Computed values

Formula & Space group & Theory & Remark & Mixing enthalpy with respect to Fm-3m PbF2 and Fm-3m BaF2 [meV/atom] \\
\hline
tetragonal BaF4Pb & P4/mmm, tetragonal & DFT-HSE06 & doubtful: it includes the strain energy of another functional's geometry & 8.040 \\